First-principles data

crystal  system  theory  remark  result
amorphous indium gallium zinc oxide with an atomic ratio of In:Ga:Zn = 1:4:1  O vacancy holding one H (charge 0; as H on metal; the missing O was bonded to 1 In, 2 Ga and 1 Zn; nearest metals Ga at 1.8 Å, Zn at 2.1 Å, In at 2.3 Å, Ga at 2.5 Å and Ga at 3.5 Å)  r²SCAN  not checked against measurements; a learned potential made the glass; it may ionize in a larger cell; this form is never the stable one in HSE06  root-mean-square width of the entire electron spin resonance spectrum arising from indium, gallium and hydrogen hyperfine interactions 104.0 mT; standard deviation of the full EPR spectrum due to In, Ga and H hyperfine splittings excluding the largest-contributing nucleus 36.7 mT; effective fraction of the ~170-atom cell over which the spin is delocalised (participation ratio) 0.042
CO-for-Te substitution in a suspended 2H-MoTe2 monolayer  -  rev-vdW-DF2  such values missed their lab check  (1-/2-) defect level above the top of the valence band 1.46 eV; (1-/2-) defect level below the bottom of the conduction band -0.35 eV; defect level ε(-1/-2) with respect to the vacuum level -3.62 eV
gas-phase dissociative ionization e⁻ + RuCp(allyl)(CO) → RuCp(allyl)⁺ + CO + 2 e⁻  -  B2GP-PLYP-D3(BJ)//ωB97X-D3(BJ)  not checked against measurements  0 K thermochemical threshold energy 9.04 eV
InGaZnO4 in the amorphous phase  O atom (bonded to 3 In and 2 Ga; 3.79 Å from the defect) at an O vacancy (charge 0; the missing O was bonded to 2 In, 1 Ga and 1 Zn; nearest metals In at 2.1 Å, Zn at 2.2 Å, In at 2.3 Å, Ga at 2.4 Å and Zn at 3.3 Å)  HSE06 on r²SCAN geometries  such values missed their lab check; a learned potential made the glass  C_Q(¹⁷O) -3.08 MHz